Computed values

- AgCu₂Al₂In₂ [Amm2]: r2SCAN average nearest-neighbor distance around In (CN = 12) 2.988 angstrom
- Mg₂In₆Ga [Immm]: r2SCAN average nearest-neighbor distance around In (CN = 12) 3.232 angstrom
- Au₈Ag₂InSn [C2/m]: r2SCAN average nearest-neighbor distance around In (CN = 12) 2.947 angstrom, average nearest-neighbor distance around Sn (CN = 12) 2.967 angstrom
- Ni5AlIn2 [Cmmm]: r2SCAN average nearest-neighbor distance around In (CN = 12) 2.672 angstrom